{"compound": "Pt2 Se3 Te1", "space_group": "Pm, No. 6", "method": "LDA", "DOS within ~0.4 eV of EF [states/eV per atom]": 0.321}
{"compound": "Sr2MgPd4Sb3 (strontium magnesium palladium antimonide)", "space_group": "P-4m2, No. 115", "method": "OFR2", "DOS within ~0.4 eV of EF [states/eV per atom]": 0.433}
{"compound": "Zr-Ir-Ga compound Zr4IrGa", "space_group": "P4/mcc, No. 124", "system": "neutral Zr vacancy (VZr), 24-atom simulation cell", "method": "r²SCAN+SOC", "DOS within ~0.4 eV of EF [states/eV per atom]": 1.047}
{"compound": "Ta-Co-Al compound TaCo2Al", "space_group": "Fm-3m, No. 225", "system": "Ni substituting for Al (NiAl), 1/8 substitution", "method": "r²SCAN+rVV10", "remark": "doubtful", "DOS within ~0.4 eV of EF [states/eV per atom]": 0.352, "degree of spin polarisation around EF [%]": 67.70, "net spin magnetisation per cell [Bohr magnetons]": 13, "maximum atom-resolved spin moment [Bohr magnetons]": 1.068}
{"compound": "TaNb2Mn3", "space_group": "P4/mmm", "system": "neutral H interstitial, 24-atom cell", "method": "HSE06", "DOS within ~0.4 eV of EF [states/eV per atom]": 0.225}
{"compound": "Ba2AuCu3As4 (barium gold copper arsenide)", "space_group": "P-4m2, No. 115", "system": "neutral As vacancy (VAs) (site 2 of 3), 40-atom simulation cell", "method": "r²SCAN+SOC", "DOS within ~0.4 eV of EF [states/eV per atom]": 0.365}
{"compound": "D022 NbAl3", "space_group": "I4/mmm, No. 139", "system": "In substituting for Al (InAl) (site 2 of 2), doped with 6.67% indium", "method": "HISS", "DOS within ~0.4 eV of EF [states/eV per atom]": 0.126}
{"compound": "Nb2AsP", "space_group": "Cm", "system": "Hf substituting for Nb (site 3 of 6), 5.56% Hf", "method": "GGA-PBEsol", "remark": "doubtful: the k-mesh, or the interpolation on it, may be too coarse", "DOS within ~0.4 eV of EF [states/eV per atom]": 0.339}
{"compound": "Ru-Ni-Pt-Al compound Ru2Ni3PtAl6", "space_group": "P4/mmm, No. 123", "system": "Ge substituting for Al (GeAl) (site 1 of 3), doped with 8.33% germanium", "method": "GGA-PBEsol", "DOS within ~0.4 eV of EF [states/eV per atom]": 0.439}
{"compound": "Zr-Co-Zn compound Zr2CoZn", "space_group": "P4/mmm, No. 123", "system": "Mg substituting for Zn (MgZn), 1/8 substitution", "method": "r²SCAN", "DOS within ~0.4 eV of EF [states/eV per atom]": 0.638, "net spin magnetisation per cell [Bohr magnetons]": 0.001, "maximum atom-resolved spin moment [Bohr magnetons]": 1.592}
{"compound": "FeSi (iron silicide)", "space_group": "Pm-3m, No. 221", "system": "Pt substituting for Fe (PtFe), 1/16 substitution", "method": "GGA-PBEsol", "DOS within ~0.4 eV of EF [states/eV per atom]": 0.692, "degree of spin polarisation around EF [%]": 15.28, "net spin magnetisation per cell [Bohr magnetons]": 1.509, "maximum atom-resolved spin moment [Bohr magnetons]": 0.161}
{"compound": "Co-Ni-Al compound Co3Ni4Al7", "space_group": "P4mm, No. 99", "system": "Fe substituting for Al (FeAl) (site 1 of 7), doped with 14.3% iron", "method": "GGA-PBEsol", "DOS within ~0.4 eV of EF [states/eV per atom]": 0.631, "degree of spin polarisation around EF [%]": -26.01, "net spin magnetisation per cell [Bohr magnetons]": 3.293, "maximum atom-resolved spin moment [Bohr magnetons]": 2.736}